crystal, system, functional, remark, quadrupole coupling C_Q of ⁷¹Ga [MHz], field-gradient asymmetry η
amorphous InGaZnO4 of low density (5.53 g/cm³), "Ga atom (bonded to 4 O; 2.82 Å from the defect) at an O vacancy holding one H (charge -1; as H on metal; the missing O was bonded to 1 In, 1 Ga and 1 Zn; nearest metals Zn at 1.8 Å, In at 2.4 Å, Ga at 2.8 Å, In at 2.9 Å and Zn at 3.0 Å)", r²SCAN, "such values missed their lab check; a learned potential made the glass; metals trap two of the electrons, and in HSE06 such forms are almost never as stable as charge +1; includes a lasting rearrangement of the glass", 24.5, 0.65